First-principles data

zinc monoxide (ZnO), N at the O position neighboring Ag at the Zn position, charge +3, spin 1/2, about Cs symmetry, nucleus: Zn with 3 O at 1.89 to 1.93 Å, 2.82 Å from the atom with the most spin, mean of 2 alike / DD-PBE0 on HSE06 geometries (remark: the isotropic part lacks core polarization) / isotropic ⁶⁷Zn hyperfine coupling a: 3.03 MHz / axial ⁶⁷Zn hyperfine coupling b (A∥ = a + 2b): 1.10 MHz